DFT results

| Formula | Space group | Case | Functional | Remark | Result |
|---|---|---|---|---|---|
| Sc2In2GaN5 | R3m | neutral Ga-on-In antisite (site 1 of 2), 30-atom cell, from the pure elements | DFT (LDA) | doubtful: it includes the strain energy of another functional's geometry | formation energy -0.37 eV |
| chromium tetraboride (CrB4) | Immm | phosphorus substituting for boron, sublattice concentration 1/24 | hybrid DFT (HSE06) | - | density of states within about 0.4 eV of the Fermi level 0.098 states/eV per atom |